Calculated properties

Within r²SCAN+rVV10, an unsupported (001) nanosheet comprising 6 cationic layers of orthorhombic Pbcn-ZrO₂ (orientation given for a 5.0 × 5.6 × 5.2 Å bulk cell, each surface carrying 1 adsorbed H₂O per 28 Å²) (remark: this method missed its lab check; the Pbcn crystal isn't quite a minimum; it may have no barrier to the lower form; only metastable) is found to have an E_surf (mean of both faces, relative to the crystal and free H2O at 0 K) of 0.89 J/m^2.
Within one-shot HSE06 on r²SCAN+rVV10 orbitals and geometries, a free-standing (010) film of 6 cation layers cut from polar orthorhombic (Pca21) HfO2 (polar axis c, 2×1 cell, bare) (remark: not checked against measurements) is found to have an E_surf (mean of both faces) of 1.72 J/m^2, a relative energy with the bulk monoclinic (P21/c) phase set to zero of 541.7 meV per cation and a parent bulk phase energy with the monoclinic (P21/c) bulk set to zero of 71.9 meV per cation.
Within one-shot HSE06 on r²SCAN+rVV10 orbitals and geometries, a T-phase (P42/nmc) Hf₀.₅Zr₀.₅O₂ (001) film with 6 layers of metal ions and vacuum on both sides (indexing cell: 3.6 × 3.6 × 5.2 Å, cation order: alternating Hf/Zr planes, HF coverage: 2 per 26 Å² cell on each face) (remark: not checked against measurements; it may have no barrier to the lower form; only metastable) is found to have an E_surf (mean of both faces, relative to the crystal and free HF at 0 K) of -0.47 J/m^2, a ΔE vs. bulk m-phase (P21/c) and free HF at 0 K of 0.9 meV per cation and a ΔE per adsorbed HF with respect to the clean film (negative when adsorption is favored) of -1.412 eV.